CdCl2, sheet; MS2 (remark: doubtful: it includes the strain energy of another functional's geometry); formation enthalpy: -1.17 eV per atom
InGaSb2 [P3m1], 1/1 superlattice; PBEsol; formation enthalpy: -0.07 eV per atom
PdCuInBi [P3m1]; PBEsol; V/N: 20.1 Å³/atom
Ge2SnSiO8 [P1], 2/2 superlattice; PBE; V/N: 16.4 Å³/atom